formula, symmetry, functional, result
TlCeW2O8, C2/c, r2SCAN+U, "electrons per atom (filled shells, Ce 4f) 1.2; band centre from the valence band top (filled shells, Ce 4f) -0.30 eV; electrons per atom (filled shells, W 5d) 3.0; band centre from the valence band top (filled shells, W 5d) -6.52 eV; electrons per atom (filled shells, O 2p) 4.8; band centre from the valence band top (filled shells, O 2p) -4.85 eV"
Li3InAs2, #72, r2SCAN+SOC, valence split off energy 0.27 eV; valence spin splitting 0.00 meV; valence spin splitting coefficient α 0.00 eV Å; conduction spin splitting 0.00 meV; conduction spin splitting coefficient α 0.00 eV Å
Ag2GeTeO6, P-31c, HSE06 hybrid DFT, calculated band gap 1.8 eV
MgNiSi2O6, #15, r2SCAN+U, bulk over shear modulus 1.62; longitudinal sound speed 7.92 km/s; transverse sound speed 4.61 km/s; mean sound speed 5.12 km/s; Debye temperature 706 K; minimum lattice thermal conductivity 2.1 W/(m K)